| formula | space group | method | remark | magnetization M [μ_B/atom] |
|---|---|---|---|---|
| PmBiO3 | Cm | r²SCAN | 4f moments left out | 0.0 |